Computed values

Task: estimate the PBE0-D3(BJ)//ωB97X-D3(BJ) result for gaseous WCl2(NH2) (name: amidodichlorotungsten) (remark: the doublet is spin-contaminated, so the true gap may differ much).
Answer: electronic energy of the doublet relative to the quartet 0.51 eV

Task: estimate the ωB97M-V//ωB97X-D3(BJ) result for gaseous MoCp2(OMe)2⁻ (quartet, rearranged, anion of: bis(cyclopentadienyl)dimethoxomolybdenum) (remark: a ground state's spin is unsure).
Answer: electronic energy of the doublet relative to the quartet 0.11 eV

Task: estimate the r2SCAN-D4//ωB97X-D3(BJ) result for gaseous Nb(NtBu)Cl⁻ (quartet, anion of: (tert-butylimido)chloroniobium) (remark: the doublet is spin-contaminated, so the true gap may differ much; a ground state's spin is unsure).
Answer: electronic energy of the doublet relative to the quartet 0.24 eV

Task: estimate the r2SCAN-D4//ωB97X-D3(BJ) result for gaseous TaH2F⁻ (quartet, anion of: fluorodihydridotantalum) (remark: the doublet is spin-contaminated, so the true gap may differ much; a ground state's spin is unsure).
Answer: electronic energy of the doublet relative to the quartet 0.11 eV

Q: What does B2GP-PLYP-D3(BJ)//ωB97X-D3(BJ) give for gaseous RuS2⁻ (quartet, anion of: ruthenium disulfide) (remark: a ground state's spin is unsure)?
A: The electronic energy of the doublet relative to the quartet is -0.05 eV.

Task: estimate the PBE0-D3(BJ)//ωB97X-D3(BJ) result for gaseous TaBr2 (name: tantalum dibromide) (remark: the doublet is spin-contaminated, so the true gap may differ much; a ground state's spin is unsure).
Answer: electronic energy of the doublet relative to the quartet 0.26 eV

Q: What does PBE0-D3(BJ)//ωB97X-D3(BJ) give for gaseous TaH⁺ (quartet, cation of: tantalum monohydride) (remark: the doublet is spin-contaminated, so the true gap may differ much)?
A: The electronic energy of the doublet relative to the quartet is 0.42 eV.

Q: What does B2GP-PLYP-D3(BJ)//ωB97X-D3(BJ) give for gaseous Re(OH)2 (name: dihydroxorhenium) (remark: a ground state's spin is unsure)?
A: The electronic energy of the doublet relative to the quartet is 0.00 eV and the sextet energy relative to the quartet (without ZPE) is 0.28 eV.